We ran a learned potential, on a structure that the potential relaxed and DFT didn't on W$_{3}$Mn$_{4}$B$_{4}$ (space group I4/mmm, No. 139) and found that its volume by a learned potential, on a structure that it relaxed and DFT didn't is 10.27 Å³ per atom, its formation energy by a learned potential, on a structure that it relaxed and DFT didn't is -0.171 eV per atom and its energy above rivals by a learned potential, on a structure that it relaxed and DFT didn't is 176 meV per atom.

When YIn$_{2}$N$_{3}$ (space group Cmc2$_{1}$, No. 36) is calculated with r2SCAN+rVV10, the volume is 16.2 Å³/atom.

We ran r²SCAN on Y2Mn2O3Se2 (space group I4/mmm) and found that its magnetic moment is 0.00 μB/atom.

We ran a learned potential, quasi-harmonic to first order, on a structure that the potential relaxed and DFT didn't on Cs$_{4}$SnTe$_{4}$ (space group I-42m, No. 121) and found that its mean linear thermal expansion at 300 K by a learned potential is 24.0 10⁻⁶/K, its mean Grüneisen parameter at 300 K by a learned potential is 1.20, its thermal pressure coefficient at 300 K by a learned potential is 1.00 MPa/K, its thermal expansion along a at 300 K by a learned potential is 29.2 10⁻⁶/K, its thermal expansion along b at 300 K by a learned potential is 29.2 10⁻⁶/K and its thermal expansion along c at 300 K by a learned potential is 13.5 10⁻⁶/K.